Computed values

1. amorphous InGaZnO4 (cooled at 270 K/ps), Ga atom (bonded to 4 O; 3.68 Å from the defect) at an O vacancy holding one H (charge +1; as H on metal; the missing O was bonded to 1 Ga and 3 Zn; nearest metals Ga at 1.8 Å, Zn at 2.1 Å, Zn at 2.3 Å, Zn at 2.8 Å and Zn at 2.9 Å): HSE06 on r²SCAN geometries (remark: such values missed their lab check; a learned potential made the glass) ⁷¹Ga quadrupole coupling constant (C_Q) -14.3 MHz